Simulation summary

Fe1 N5 Nb3 Zr1 in Imm2 was studied in GGA-PBEsol, where its mean atomic volume equals 10.5 A^3/atom.